DFT results

[DFT-HSE06] cubic GaAs, Sn substituting for Ga, charge-state-specific ground-state geometry: relaxation volume ΔV_rel of the +1 charge state, Fermi energy at the valence band edge = 12.0 Å³, charge-state +1 relaxation volume, Fermi level pinned to the conduction band edge = 30.7 Å³, slope of defect formation energy vs. (001) biaxial tensile strain, charge state +1, Fermi level at VBM = -62 meV/%, strain derivative of the defect formation energy under uniaxial tension along [110], charge state +1, Fermi level at the VBM = -30 meV/%
[DFT-PBEsol] beta-Si3N4, C interstitial defect, in the lowest-energy configuration along its migration path (remark: not checked against measurements): relaxation volume ΔV_rel of the -2 charge state, Fermi energy at the valence band edge = 8.9 Å³, charge-state -2 relaxation volume, Fermi level pinned to the conduction band edge = 4.6 Å³